Simulation summary

ScTe(11-20) [P6<sub>3</sub>/mmc, #194] (8.1-Å-thick slab) was studied in HISS, where its calculated VBM–CBM gap equals 0.00 eV.